Task: estimate the r²SCAN+rVV10 result for CeCl2I4Rb2 (C2/m).
Answer: energy offset between the first and second valence bands 0.01 eV

Q: What does r²SCAN give for Ag2BaO4Si (I222)?
A: The energy offset between the first and second valence bands is 1.07 eV.

Task: estimate the r²SCAN+rVV10 result for C11H7Cl2NS (P21).
Answer: energy offset between the first and second valence bands 0.00 eV

Task: estimate the r²SCAN+rVV10 result for CeS5Y2 (Cmcm).
Answer: energy offset between the first and second valence bands 0.30 eV